- bixbyite yttria, V_Y, charge 0, spin 1/2, on the Y site with 6 O at a mean 2.28 Å, about C2 symmetry, nucleus: Y with 6 O at 2.16 to 2.57 Å, 2.57 Å from the atom with the most spin, mean of 2 alike: r2SCAN on HSE06 geometries (remark: the isotropic part lacks core polarization) isotropic hyperfine constant a of yttrium-89 1.67 MHz, axial component b of the ⁸⁹Y hyperfine tensor (where A∥ = a + 2b) -0.19 MHz